Compound; Space group; System; Functional; Remark; Result
α-quartz silicon dioxide; P3_221; V_O–C_Si, charge -1, spin 1/2, about C1 symmetry, nucleus: O with 1 C at 1.38 Å and 1 Si at 1.64 Å, 1.38 Å from the atom with the most spin; DD-PBE0 on HSE06 geometries; -; "isotropic ¹⁷O hyperfine coupling a -25.3 MHz; axial ¹⁷O hyperfine coupling b (A∥ = a + 2b) -12.5 MHz; quadrupole coupling eQVzz/h of ¹⁷O -9.92 MHz; net spin on the atom (in its Voronoi cell) 0.067 electrons"
gas-phase ion-pair formation e⁻ + WCp(NO) → W(NO)⁺ + Cp⁻ + e⁻; -; -; B2GP-PLYP-D3(BJ)//ωB97X-D3(BJ); "not checked against measurements; a ground state's spin is unsure; spin-contaminated"; thermochemical threshold energy at 0 K 10.75 eV
bare (100)-oriented TiN surface; -; ordered monolayer of the phosphonic acid C6H7O3P (R-PO(OH)2 → RPO3H* + ½ H2, R = phenyl), 3.2 × 10¹⁴ molecules/cm², 2 per cell; rev-vdW-DF2; "this kind of calculation missed its lab check; such tilts were far too large"; mean tilt of the tails from the surface normal 39 degrees
bare Ru(0001) surface; -; "reaction MoCl4* → MoCl3* + Cl* (further dissociation; following MoCl5 → MoCl4* + Cl*; the grafted Mo is bonded to one Ru of the surface), slab model with a 1.01 nm² lateral cell"; RPBE//r2SCAN+rVV10; "not checked against measurements; other bonds change too"; reverse barrier 0.67 eV
gas-phase reaction Ir(MeCp)(C2H4)2 + NH3 → Ir(NH2)(C2H4)2 + MeCpH; -; -; ωB97M(2)//PBE0-D3(BJ); not checked against measurements; reaction enthalpy at 298 K 249.2 kJ/mol
ditantalum silicide; I4/mcm; substitutional Si on the Ta sublattice paired with a single Ta vacancy; PBEsol + transition-state theory with r2SCAN vibrations; "the same calculation in r2SCAN missed its lab check on diffusion in compounds; a lower path may exist"; log10 of the defect's own diffusion coefficient in cm²/s at 300 °C (in the basal plane) -34.1
amorphous InGaZnO4 of low density (5.24 g/cm³); -; "Ga atom (neighbours O at 1.86, 1.89 and 1.91 Å; H at 1.63 Å; nearest metal Zn at 2.69 Å; 1.63 Å from the defect) at an O vacancy holding one H (charge -1; as H on metal; the missing O was bonded to 1 In, 1 Ga and 1 Zn; nearest metals In at 1.5 Å, Ga at 1.7 Å, Zn at 1.9 Å, Zn at 3.4 Å and Zn at 3.4 Å)"; LAK on r2SCAN geometries; "such values missed their lab check; a learned potential made the glass; metals trap two of the electrons, and in HSE06 such forms are almost never as stable as charge +1"; "quadrupole coupling C_Q of ⁷¹Ga 30.6 MHz; field-gradient asymmetry η 0.34"
isolated neutral N–Tl diatomic system; -; lowest-energy electronic solution found, head-on encounter, energy as E_CM; scalar-relativistic Hartree-Fock; "not checked against measurements; lacks spin-orbit coupling, which matters here"; "distance of closest approach (at 1 eV) 1.921 Å; distance of closest approach (at 3 eV) 1.722 Å; distance of closest approach (at 10 eV) 1.454 Å; distance of closest approach (at 30 eV) 1.186 Å; distance of closest approach (at 100 eV) 0.918 Å"
an O vacancy with added F near the interface of amorphous Al2O3 on amorphous In3GaZn2O8; -; 2.6 Å into the amorphous In3GaZn2O8 from interface 1; HSE06 hybrid DFT; "one site in one model; not checked against measurements"; "binding energy (positive if bound) relative to a free F atom (charge +1 before and after) 5.16 eV; binding energy (positive if bound) relative to a free F atom (Fermi level at the CBM of amorphous In3GaZn2O8) 4.91 eV"
baddeleyite-type hafnium dioxide; -; N_O–Al_Hf, most favourable atomic arrangement for each defect charge; r2SCAN meta-GGA; "the pair may not be bound; not checked against measurements"; "relaxation volume (charge -2, Fermi level at the valence band top) 0.8 Å³; relaxation volume (charge -2, Fermi level at the conduction band bottom) -0.9 Å³; slope of the formation energy with tensile biaxial strain in the (001) plane (charge -2, Fermi level at the valence band top) 69 meV/%; slope of the formation energy with tensile strain under uniaxial stress along [100] (charge -2, Fermi level at the valence band top) -87 meV/%"
F-precovered Ir(111) (11.6 F per nm²) with adsorbed CH3CH2OH; -; slab area 1.03 × 10⁻¹⁴ cm² per cell; rev-vdW-DF2; -; "shortest bond from adsorbate O to surface Ir 2.10 Å; longest C-H bond length within the adsorbate 1.14 Å; C-C bond length within the adsorbate 1.50 Å; C-O bond length within the adsorbate 1.46 Å; O-H bond length within the adsorbate 1.01 Å"
h-BN-like GaN with 8.33% La substitution on the cation sublattice, layers constrained to be planar; -; Ga44La4N48 SQS supercell, one configuration, coherent with wurtzite (0001) at +2% biaxial strain; r2SCAN+rVV10; not checked against measurements; "lattice constant a 3.313 Å; lattice constant c 5.018 Å"
zinc-blende GeSi; -; H_i–V_Si, alloy with ordered site occupancies, energetically preferred defect structure taken separately for each charge; DD-r2SCAN; not checked against measurements; "lowest principal value of the elastic dipole (positive if it expands the crystal) (charge +1, Fermi level at the valence band top) -5.9 eV; middle principal value of the elastic dipole (positive if it expands the crystal) (charge +1, Fermi level at the valence band top) -5.9 eV; highest principal value of the elastic dipole (positive if it expands the crystal) (charge +1, Fermi level at the valence band top) 7.9 eV"
the reaction Ta(CO)* → Ta* + CO* on Al-terminated Al3Ta(110); -; -; RPBE//rev-vdW-DF2; this method puts whole depositions too far uphill; reaction energy (each species adsorbed separately) 1.19 eV
a free-standing (110) film of 8 cation layers cut from polar orthorhombic (Pca21) Hf0.5Zr0.5O2; -; polar axis c, Hf and Zr in alternate planes, with 3 × (O replaced by 2 F) on each face per 37 Å² cell; one-shot HSE06 on r2SCAN+rVV10 orbitals and geometries; not checked against measurements; energy of the crystal that it was cut from relative to the bulk monoclinic (P21/c) phase 66.7 meV per cation
the reaction HCOOH* → HCO* + OH* on Mo(110) precovered with 5.3 Cl per nm²; -; 1.12 nm² cell; RPBE//rev-vdW-DF2; "the layer rearranges into a higher form than its reference, and a lower one may exist; any barrier to entering the layer is left out"; energy of the transition state relative to the gas-phase reactant 0.39 eV